Compound  Symmetry  Case  Method  Specific surface energy [J m-2]
Pd2InAl(110)  P4/mmm  13.0 Å thin film  PET-OMat-S (machine-learned potential)  0.92
MnFe2Ni(11-20)  P-6m2  6.1 Å thin film  MEAM (force field)  2.03